DFT results

two CsCl-type RhAl(110) crystals separated by 7 atomic planes of rock-salt TaN(111) with N termination (stack listed bottom to top, 8:12:8 surface unit cells, maximum strain 2.9%, twist between close-packed rows of successive crystals 7° then 7°) was studied in DFT (r2SCAN) (remark: an idealized interface; a layer is distorted or partly rebuilt), where its interplanar spacing across the interface between the lower RhAl and the TaN equals 3.02 Å, its min. Al-N interatomic distance, RhAl/TaN (bottom interface) equals 3.17 Å and its min. Rh-N interatomic distance, RhAl/TaN (bottom interface) equals 3.25 Å.